{"formula": "LaAlO3 with an amorphous structure", "case": "reaction Al-O + H2O → Al-OH + H-O of one molecule with one Al-O bond, representative Al–O bond of 1.78 Å, attacked Al 4-coordinated by O, leaving O bonded to 2 Al and 1 La at 114° and 122° to the bond, reactant complex with the molecule alongside", "xc": "r²SCAN+rVV10", "remark": "a learned potential made the glass; other bonds change too", "Bader charge on the attacked Al atom [e]": 2.47, "q_Bader(leaving O) [e]": -1.62, "q_Bader(O of the molecule) [e]": -1.34, "Bader charge on the transferred H atom [e]": 0.64}